Calculated properties

With DFT (r2SCAN), we obtain for NbMoO2 (Pm, monoclinic) a cell volume per atom of 13.0 A^3/atom.
With DFT (r2SCAN), we obtain for V2ZnSn2 (I4/mmm) a cell volume per atom of 17.8 A^3/atom.
Calculations on CrFeGe (P-3m1, trigonal) with DFT (r2SCAN) yield a cell volume per atom of 12.8 A^3/atom.
Calculations on ScRuSn2 (Pbam, orthorhombic) with DFT (r2SCAN) yield a cell volume per atom of 19.9 A^3/atom.
Calculations on Cd3ZnSe4 (P-43m, cubic) with r2SCAN+rVV10 yield a cell volume per atom of 26.8 A^3/atom.
With DFT (r2SCAN), we obtain for YAg2ScO4 (P2/c, monoclinic) a cell volume per atom of 15.1 A^3/atom.
Calculations on CoPd11Tl12 (Fmmm, orthorhombic) with DFT (r2SCAN) yield a cell volume per atom of 21.5 A^3/atom.
Calculations on BaTiAs2 (P4/nmm) with DFT (r2SCAN) yield a cell volume per atom of 27.9 A^3/atom.
Calculations on Co4Si3 (Im-3m, cubic) with DFT (r2SCAN) yield a cell volume per atom of 11.0 A^3/atom.
With r2SCAN+rVV10, we obtain for FeCuAsI (C2/m) a cell volume per atom of 21.9 A^3/atom.
Calculations on ZnFe2S4 (Pc, monoclinic) with hybrid DFT (HSE06) yield a cell volume per atom of 21.6 A^3/atom.
With DFT (r2SCAN), we obtain for Mn7C (I4/mmm, tetragonal) a cell volume per atom of 13.2 A^3/atom.
Calculations on Ta2CN (P6_3/mmc, hexagonal) with DFT (r2SCAN) yield a cell volume per atom of 11.1 A^3/atom.
With r2SCAN+U, we obtain for Lu5Cu3O12 (P1, triclinic) a cell volume per atom of 12.4 A^3/atom.
With DFT (r2SCAN), we obtain for Y2TaO5 (Immm, orthorhombic) a cell volume per atom of 13.5 A^3/atom.
Calculations on VSi6C6HS2 (P3m1) with DFT (r2SCAN) yield a cell volume per atom of 11.5 A^3/atom.